DFT results

compound & space group & system & method & result \\
\hline
Nb & - & La substitutional, 1/32 substitution & r2SCAN & cell parameter a 3.321 Å; doped-site bond distance d_avg, averaged over the 8 nearest neighbours 2.955 Å; volume change per atom 1.438 % \\
tetragonal Ni2Co3Si10 & I4/mmm & Zn-for-Si substitution (site 1 of 3), Zn doping level: 5% & HSE06 & electronic DOS in a window of about ±0.4 eV centered on the Fermi energy 0.212 states/eV per atom \\
TiCo2Al2 & I4/mmm & Pb substituting for Al, 1 in 10 & PBEsol & energy of substitution 2.0 eV \\
triclinic Nb3Te5 & P1 & neutral vacancy on the Te sublattice (site 8 of 10), in the tellurium-rich limit, using a cell of 32 atoms & PBEsol & ΔE_f 3.6 eV \\